[r2SCAN] L12 Ni3Fe, (221) surface: work function = 4.56 eV
[r2SCAN+rVV10] TlInTe (P3m1): bulk modulus = 25 GPa
[r2SCAN] ordered Ge0.125Si0.875 (P-43m, No. 215), (211) surface: surface energy = 1.54 J/m2
[r2SCAN] CoSrB (P4/nmm, No. 129): shear modulus = 31 GPa, Young's modulus = 78 GPa
[r2SCAN+rVV10] ZrSr6O8 (Fm-3m, No. 225): energy of formation = -3.22 eV/atom
[RPBE] Al3Co4Ge (Im-3m, No. 229), (110) surface: adsorption energy of N by RPBE = -0.17 eV
[HSE06] Ag2HgGeSeS3 (Cm): calculated least direct gap = 1.06 eV, calculated band gap with spin-orbit coupling = 1.05 eV, density = 5.71 g/cm³, energy above competing phases = 14 meV/atom
[r2SCAN] Al2Ag2Se3S (C2, No. 5): volume = 23.7 Å³/atom